First-principles data

r2SCAN run on ScCoIrAl [#216] finished: nearest-neighbour bond length d(Co–Al) = 2.65 Å, nearest-neighbour bond length d(Sc–Co) = 2.65 Å, nearest-neighbour bond length d(Sc–Ir) = 2.65 Å
r2SCAN run on ordered W0.8125Mo0.1875 [#38] finished: Mo–Mo nearest-neighbor distance = 2.74 Å, nearest-neighbour bond length d(W–Mo) = 2.74 Å
r2SCAN run on Hf5Co6Zn [Immm] finished: nearest-neighbour bond length d(Hf–Co) = 2.63 Å, nearest-neighbour bond length d(Co–Zn) = 2.74 Å
r2SCAN+rVV10 run on aluminum sulfide [#36] finished: nearest-neighbour bond length d(Al–S) = 2.21 Å
r2SCAN+rVV10 run on Y4SnSbSe2 [#10] finished: nearest-neighbour bond length d(Y–Se) = 2.96 Å, nearest-neighbour bond length d(Y–Sn) = 3.00 Å, nearest-neighbour bond length d(Y–Sb) = 3.02 Å
r2SCAN run on Ir4PtGa5 [#123] finished: nearest-neighbour bond length d(Ir–Ga) = 2.62 Å, nearest-neighbour bond length d(Pt–Ga) = 2.73 Å
r2SCAN+rVV10 run on C13H22O4 [P-1] finished: nearest-neighbour bond length d(H–O) = 0.98 Å, nearest-neighbour bond length d(C–H) = 1.09 Å, nearest-neighbour bond length d(C–O) = 1.39 Å
r2SCAN run on Y2Pt4GaSn3 [P-4m2] finished: nearest-neighbour bond length d(Pt–Sn) = 2.56 Å, nearest-neighbour bond length d(Pt–Ga) = 2.60 Å, nearest-neighbour bond length d(Y–Pt) = 3.35 Å
r2SCAN run on NbMnRuGa [F-43m] finished: nearest-neighbour bond length d(Mn–Ga) = 2.68 Å, nearest-neighbour bond length d(Nb–Mn) = 2.68 Å, nearest-neighbour bond length d(Nb–Ru) = 2.68 Å
r2SCAN run on SrAg3Au8 [#160] finished: Au–Au nearest-neighbor distance = 2.73 Å, Ag–Ag nearest-neighbor distance = 2.95 Å, nearest-neighbour bond length d(Ag–Au) = 3.00 Å, nearest-neighbour bond length d(Sr–Au) = 3.23 Å
r2SCAN run on SrPt3Al2 [#191] finished: nearest-neighbour bond length d(Pt–Al) = 2.55 Å, nearest-neighbour bond length d(Sr–Al) = 3.29 Å
r2SCAN+rVV10 run on Pb2AcUS6 [#146] finished: nearest-neighbour bond length d(U–S) = 2.62 Å, nearest-neighbour bond length d(Pb–S) = 2.89 Å, nearest-neighbour bond length d(Ac–S) = 2.92 Å
r2SCAN run on MgPt6Sn [#123] finished: nearest-neighbour bond length d(Mg–Pt) = 2.78 Å, Pt–Pt nearest-neighbor distance = 2.78 Å, nearest-neighbour bond length d(Pt–Sn) = 2.81 Å
r2SCAN run on CoIrZn [#107] finished: nearest-neighbour bond length d(Co–Ir) = 2.53 Å, nearest-neighbour bond length d(Co–Zn) = 2.53 Å
r2SCAN+rVV10 run on NaYTeSe [#160] finished: nearest-neighbour bond length d(Y–Se) = 2.89 Å, nearest-neighbour bond length d(Na–Se) = 3.05 Å, nearest-neighbour bond length d(Y–Te) = 3.06 Å
r2SCAN run on VIr7 [Fm-3m] finished: Ir–Ir nearest-neighbor distance = 2.71 Å, nearest-neighbour bond length d(V–Ir) = 2.71 Å